Ca2Au3In4Si2 [Cmmm]; r2SCAN; reflectivity at 450 nm 58 %; reflectivity at 550 nm 54 %; reflectivity at 633 nm 56 %; reflectivity at 650 nm 57 %
Ag2Te2Se3 [P-1]; r²SCAN+rVV10; reflectivity at 450 nm 56 %; reflectivity at 550 nm 55 %; reflectivity at 633 nm 55 %; reflectivity at 650 nm 55 %
tetragonal Ti2PtCu2AuZn2 [P-4m2]; r2SCAN; reflectivity at 450 nm 40 %; reflectivity at 550 nm 48 %; reflectivity at 633 nm 52 %; reflectivity at 650 nm 52 %
monoclinic Sc6As5Te [C2/m]; r2SCAN; reflectivity at 450 nm 40 %; reflectivity at 550 nm 41 %; reflectivity at 633 nm 39 %; reflectivity at 650 nm 39 %
monoclinic Ca2Ga3Sn [Cm]; r2SCAN; reflectivity at 450 nm 60 %; reflectivity at 550 nm 57 %; reflectivity at 633 nm 51 %; reflectivity at 650 nm 52 %
monoclinic Ag8Au3 [C2/m]; r2SCAN; reflectivity at 450 nm 74 %; reflectivity at 550 nm 93 %; reflectivity at 633 nm 94 %; reflectivity at 650 nm 95 %
tetragonal Pt4CuZn [P4/mmm]; r2SCAN; reflectivity at 450 nm 58 %; reflectivity at 550 nm 66 %; reflectivity at 633 nm 69 %; reflectivity at 650 nm 69 %
Ca3Y5 [P4/mmm]; r2SCAN; reflectivity at 450 nm 50 %; reflectivity at 550 nm 54 %; reflectivity at 633 nm 58 %; reflectivity at 650 nm 59 %
Hg2TeSe [P-4m2]; r²SCAN+rVV10; reflectivity at 450 nm 32 %; reflectivity at 550 nm 34 %; reflectivity at 633 nm 36 %; reflectivity at 650 nm 36 %
orthorhombic MgAg2Zn10 [Fmmm]; r2SCAN; reflectivity at 450 nm 78 %; reflectivity at 550 nm 79 %; reflectivity at 633 nm 80 %; reflectivity at 650 nm 80 %
tetragonal BaPdZnIn2 [P4/nmm]; r2SCAN; reflectivity at 450 nm 46 %; reflectivity at 550 nm 69 %; reflectivity at 633 nm 70 %; reflectivity at 650 nm 71 %
rhombohedral YSc2Rh9 [R-3m]; r2SCAN; reflectivity at 450 nm 65 %; reflectivity at 550 nm 65 %; reflectivity at 633 nm 67 %; reflectivity at 650 nm 68 %
tetragonal La2ZrPt4Ge3 [P-4m2]; r2SCAN; reflectivity at 450 nm 45 %; reflectivity at 550 nm 41 %; reflectivity at 633 nm 45 %; reflectivity at 650 nm 46 %
hexagonal KPt6AgB2 [P6/mmm]; r2SCAN; reflectivity at 450 nm 58 %; reflectivity at 550 nm 59 %; reflectivity at 633 nm 63 %; reflectivity at 650 nm 64 %
Ca2Zn2Si3 [Cmcm]; r2SCAN; reflectivity at 450 nm 53 %; reflectivity at 550 nm 46 %; reflectivity at 633 nm 47 %; reflectivity at 650 nm 48 %
Sr2Mg3Si4 [C2/m]; r2SCAN; reflectivity at 450 nm 46 %; reflectivity at 550 nm 44 %; reflectivity at 633 nm 43 %; reflectivity at 650 nm 42 %